Crystal  System  Theory  Remark  ΔRA relative to the clean boundary [fΩ m²]  RA [fΩ m²]  R̄ [%]  Area-normalized Landauer conductance [×10¹⁵ S/m²]
hcp-Ru Σ7 (0001) twist GB with W at the boundary  taking the place of ruthenium atoms, 0.75 solute atoms per square nanometre  LAK + Landauer transport  the same calculation in r2SCAN missed its lab check on pure metals' clean boundaries; may not be converged  0.015  0.648  52.3  0.8072
Σ5 (210)[001] symmetric tilt grain boundary of Cu3Au-type Al3Sc with substitutional Cu on Sc sites  GB solute coverage = 2.68 atoms nm⁻²  LAK + Landauer transport  the same calculation in r2SCAN missed its lab check on pure metals' clean boundaries; may not be converged  0.69  2.25  56.4  0.2504